First-principles data

According to PBEsol, AuMnS2 (space group R-3m, #166) has a density of 7.969 g/cm³, a mean distance to the nearest neighbour of 2.282 Å, a lattice constant a of 3.253 Å, a lattice constant c of 21.55 Å and a mean distance from the Mn site to its 6 nearest neighbours of 2.272 Å.